1. Pb3As2Te2S4 (R-3m, rhombohedral): r2SCAN+rVV10 crystal density 6.72 g/cc, formation energy ΔEcp relative to the most competing phases 37 meV atom⁻¹, atomization energy per atom 3.34 eV/atom
2. Ca2RhZn6 (P-3m1, trigonal): DFT-r2SCAN crystal density 5.95 g/cc, formation energy ΔEcp relative to the most competing phases 36 meV atom⁻¹, atomization energy per atom 2.39 eV/atom, N(EF) 0.37 per eV per atom
3. zavaritskite (BiOF) (P4/nmm, tetragonal): DFT-r2SCAN crystal density 9.31 g/cc, formation energy ΔEcp relative to the most competing phases -23 meV atom⁻¹, atomization energy per atom 3.94 eV/atom [measured: density = 9.21 g/cm³ (zavaritskite, calculated from X-ray cell)]
4. Zr2O (P312, trigonal): DFT-r2SCAN crystal density 6.85 g/cc, formation energy ΔEcp relative to the most competing phases 28 meV atom⁻¹, atomization energy per atom 6.68 eV/atom, N(EF) 0.39 per eV per atom
5. CrB-type HfAl: DFT-PBEsol crystal density 9.22 g/cc, formation energy ΔEcp relative to the most competing phases 18 meV atom⁻¹, N(EF) 0.55 per eV per atom [measured: density = 8.97 g/cm³ (Bf type, powder, directly measured density)]
6. Th2CI3 (Pbcn, orthorhombic): r2SCAN+D4 crystal density 6.59 g/cc, formation energy ΔEcp relative to the most competing phases 91 meV atom⁻¹
7. Hf3Te2 (I4/mmm, tetragonal): vdW-DF-cx crystal density 10.99 g/cc, formation energy ΔEcp relative to the most competing phases -6 meV atom⁻¹, N(EF) 0.47 per eV per atom
8. GaTi15O32 (P-4m2): DFT-PBEsol crystal density 3.97 g/cc, formation energy ΔEcp relative to the most competing phases 34 meV atom⁻¹, N(EF) 0.30 per eV per atom
9. Cs3La3HgCd2Se9 (Cmcm): r2SCAN+rVV10 crystal density 5.39 g/cc, formation energy ΔEcp relative to the most competing phases 0 meV atom⁻¹, atomization energy per atom 3.97 eV/atom
10. TlLaTe2 (R-3m, rhombohedral): r2SCAN+rVV10 crystal density 6.63 g/cc, formation energy ΔEcp relative to the most competing phases -5 meV atom⁻¹, atomization energy per atom 4.20 eV/atom
11. Fe2Co2Al (I4/mmm, tetragonal): DFT-r2SCAN crystal density 7.44 g/cc, formation energy ΔEcp relative to the most competing phases 21 meV atom⁻¹, atomization energy per atom 4.78 eV/atom, N(EF) 0.33 per eV per atom
12. Li8BaPd4 (I4/mmm, tetragonal): DFT-r2SCAN crystal density 4.55 g/cc, formation energy ΔEcp relative to the most competing phases 0 meV atom⁻¹, atomization energy per atom 2.73 eV/atom, N(EF) 0.29 per eV per atom
13. CaBi2S2F4 (I4/mmm, tetragonal): DFT-r2SCAN crystal density 6.71 g/cc, formation energy ΔEcp relative to the most competing phases 21 meV atom⁻¹, atomization energy per atom 4.09 eV/atom
14. calcite-type ZnCO3: r2SCAN+rVV10 crystal density 4.51 g/cc, formation energy ΔEcp relative to the most competing phases -127 meV atom⁻¹, atomization energy per atom 5.21 eV/atom [measured: density = 4440 kg/m³]
15. CaGd2Te4 (P2/m, monoclinic): r2SCAN+rVV10 crystal density 5.91 g/cc, formation energy ΔEcp relative to the most competing phases 20 meV atom⁻¹, atomization energy per atom 4.68 eV/atom
16. Ca6Cu2Sn7 (C2/m, monoclinic): DFT-r2SCAN crystal density 4.98 g/cc, formation energy ΔEcp relative to the most competing phases -5 meV atom⁻¹, atomization energy per atom 3.48 eV/atom, N(EF) 0.27 per eV per atom